Calculated properties

Crystal  System  Functional  Remark  Most stable charge state [e]
Bi dissolved interstitially in amorphous silicon nitride SiN:H with 20% H  Fermi level at mid-gap  r²SCAN+rVV10 on r²SCAN geometries  not checked against measurements; the glass is a bond-switching model; no lower charge was tried  0.00
zinc interstitial in amorphous Y$_{2}$O$_{3}$  Fermi level at mid-gap  r²SCAN+rVV10 on r²SCAN geometries  not checked against measurements; a learned potential made the glass  2